Simulation summary

## GeTe (germanium(II) telluride) [R3m, rhombohedral], polar rhombohedral structure, in hydrostatic tension
r2SCAN results
lowest vibrational frequency of a small supercell at 3.5% average linear strain (rigid translations removed, imaginary shown as negative): 1.10 THz